When the (011) surface of orthorhombic BaAl2Te2Se2 (space group Cccm, No. 66) is calculated with r2SCAN+rVV10, the E_vac − E_VBM is 5.9 eV.